Computed values

Crystal	Symmetry	Functional	Remark	Energy relative to the Pa-3 structure [meV/atom]
CTe2	P-3m1	LDA	doubtful: it includes the strain energy of another functional's geometry	-93.88
CO2	P42/mnm	r2SCAN+D3(BJ)	-	8.81